compound	symmetry	case	method	remark	result
monoclinic Ga3Cu2Sr3	C2/m	-	DFT-r2SCAN	-	ΔH_f -0.33 eV per atom
LuYRh8B8	P-4m2	(001) surface	DFT-r2SCAN	-	r2SCAN molecular adsorption energy of CH4 -0.34 eV
rhombohedral TcAg6F12	R-3	(11-20) face	DFT-r2SCAN	-	E_surf 0.30 J m⁻²
orthorhombic Au3Yb	Pmmn	-	r²SCAN+rVV10	the magnetic order is undecided	largest local moment 0.34 μB; magnetic polarization J 0.00 T; magnitude of the spin polarization at the Fermi level 0.00 %; magnetic energy difference ΔE = E_other − E_FM (lowest-energy other order) -1 meV per magnetic atom
La12MgNi6	Im-3	-	r²SCAN+rVV10	-	magnetization M 0.00 μ_B/atom
tetragonal MoTa5	P4/mmm	(102) face	DFT (LDA)	-	E_surf 2.98 J m⁻²
monoclinic In2Ba5O2	C2/m	(010) face	DFT-r2SCAN	on (010), N next to Ba, H to Ba and O	kinetic barrier to dissociation of surface-bound NH3 with the r2SCAN meta-GGA 0.62 eV; r²SCAN transition state energy for dissociative chemisorption of NH3 -0.03 eV
monoclinic InHg2AgS4	Cm	Cr replacing In (Cr_In)	the study of a defect (r²SCAN+rVV10, against HSE06's band edges)	-	energy of formation of the defect with the Fermi energy at the gap centre, in the growth limit that favours it 1.33 eV
chalcopyrite LiInSe2	I-42d	-	DFT-HSE06	-	ΔH_f -1.01 eV per atom
monoclinic Al9Co4Mn5	C2/m	-	DFT-r2SCAN	-	magnetization M 0.71 μ_B/atom
cubic Al5Lu3O12	Ia-3d	element: O, temperature: 1300, vacancies: 2	PET-MAD corrected by r²SCAN, by classical dynamics	-	log₁₀ D_tr of O (or upper bound) at 1300 K for a vacancy fraction of 2% on its sublattice (classical MD, DFT-corrected potential) -7.38 cm²/s; log₁₀ of the MD-simulated 1300 K O ionic conductivity σ (O vacancy fraction 2%, DFT-corrected machine-learning potential, may be an upper limit) -1.76 S/cm; E_a for O diffusion (2% O-site vacancies, DFT-corrected MLIP-MD) 0.68 eV
monoclinic TaZn4Cd11Te16	Cm	-	r²SCAN+rVV10	-	calculated bandgap energy 0.00 eV
monoclinic ordered Mg0.5Cd0.5Te0.25Se0.75	C2	-	HSEsol	-	calculated direct gap E_g^dir 2.29 eV; calculated band gap with SOC 2.12 eV; density 4.67 g/cm³; formation energy ΔE_cp relative to the most competing phases 51 meV atom⁻¹
tetragonal InAg5Ba	I-4m2	-	DFT-r2SCAN	-	bulk modulus K 65 GPa
Nd3MgIn2	P-3m1	(01-14) surface	DFT-r2SCAN	-	E_surf 0.94 J m⁻²
monoclinic Ti3Zr2Ge4	P2_1/c	-	DFT-r2SCAN	-	ΔH_f -0.89 eV per atom